DFT results

Ni₃Si (Pm3̄m), Sn diffusion by exchange with a vacancy, from substitutional Sn on the Ni sublattice plus an Ni vacancy, the most stable pair having Sn on an Si site / r2SCAN / net Bader charge of the Sn atom in the transition state 0.50 e / m_Sn at the TS 0 μB / defect relaxation volume in the saddle-point configuration 10.1 Å3 / minimum Sn-Ni distance at the transition state 2.46 Å / minimum Sn-Si distance at the transition state 2.64 Å
isolated Sn atom on substrate-free 1H-WSe₂ single layer with two side-by-side through-thickness Se divacancies, at its adsorption site / r²SCAN+rVV10 / Bader charge on the Sn atom 0.44 e / Hirshfeld atomic spin moment, Sn 0.00 μB / net magnetic moment (spin) 0.0 μB / shortest Sn–W distance d_min 2.87 Å